DFT results

TbRh3B2 (space group P6/mmm) was studied in r²SCAN+rVV10 (remark: 4f moments left out), where its net magnetic moment equals 0.00 μB/atom.